Computed values

(10$\bar{1}$0)-oriented Ga$_6$Ni$_2$Co surface (No. 164), 6.9 Å thin film by PBEsol → surface energy 1.53 J/m²
Cu$_2$AgPS$_4$ (No. 31), carbon replacing phosphorus, 25% C substitution by PBEsol → calculated widest gap near the Fermi level 1.200 eV, calculated gap between filled and empty levels 0.000 eV
(110)-oriented RuCaBa$_2$O$_6$ surface (No. 225), 5.9 Å thin film by r2SCAN (remark: not the ground state) → net magnetic moment 0.20 μB per atom
Bi$_2$AuRb$_2$Cs$_3$ (No. 166) by PBEsol → hole mass (harmonic mean over directions) 0.850 m_e, shear modulus (Hill average) 6.15 GPa, Young's modulus (Hill average) 16.06 GPa, elastic constant C11 26.23 GPa, elastic constant C12 11.01 GPa, elastic constant C13 4.14 GPa